Computed values

r2SCAN+rVV10 run on ZnC₄H₂O₄·2H₂O in Cc, no. 9 finished: density = 2.36 g/cm³, energy above competing phases = 137 meV/atom, cohesive energy = 4.65 eV/atom